Computed values

We ran r²SCAN on NaLaC2O6 in Pmc21 and found that its highest linear electro-optical (Pockels) coefficient is 3.65 pm/V, its maximum electro-optic figure of merit n³r is 17.8 pm/V and its max. EO figure of merit n³r/εr (εr parallel to the field) is 2.07 pm/V.
We ran r²SCAN on Al2GaCu3Se6 in C2 and found that its highest linear electro-optical (Pockels) coefficient is 2.10 pm/V, its maximum electro-optic figure of merit n³r is 45.1 pm/V and its max. EO figure of merit n³r/εr (εr parallel to the field) is 4.63 pm/V.
We ran r²SCAN and r²SCAN+rVV10 on SbPS in P1 and found that its highest linear electro-optical (Pockels) coefficient is 7.40 pm/V, its maximum electro-optic figure of merit n³r is 212 pm/V and its max. EO figure of merit n³r/εr (εr parallel to the field) is 19.8 pm/V.
We ran r²SCAN and r²SCAN+rVV10 on cadmium(II) sulfide (CdS) in R3m and found that its highest linear electro-optical (Pockels) coefficient is 3.31 pm/V, its maximum electro-optic figure of merit n³r is 42.2 pm/V and its max. EO figure of merit n³r/εr (εr parallel to the field) is 4.71 pm/V.
When CdZnTe2 in I-42d is calculated with r²SCAN and r²SCAN+rVV10, the highest linear electro-optical (Pockels) coefficient is 5.29 pm/V, the maximum electro-optic figure of merit n³r is 113 pm/V and the max. EO figure of merit n³r/εr (εr parallel to the field) is 10.8 pm/V.
We ran r²SCAN and r²SCAN+rVV10 on Mg2TeSe in Cm and found that its highest linear electro-optical (Pockels) coefficient is 0.75 pm/V, its maximum electro-optic figure of merit n³r is 7.58 pm/V and its max. EO figure of merit n³r/εr (εr parallel to the field) is 1.07 pm/V.
When luzonite-type Ga3InN4 is calculated with r²SCAN, the highest linear electro-optical (Pockels) coefficient is 0.93 pm/V, the maximum electro-optic figure of merit n³r is 14.2 pm/V, the max. EO figure of merit n³r/εr (εr parallel to the field) is 1.30 pm/V and the refractive index is 2.48.
When Cd8Te7Se in F-43m is calculated with r²SCAN and r²SCAN+rVV10, the highest linear electro-optical (Pockels) coefficient is 6.21 pm/V, the maximum electro-optic figure of merit n³r is 126 pm/V, the max. EO figure of merit n³r/εr (εr parallel to the field) is 12.0 pm/V and the refractive index is 2.725.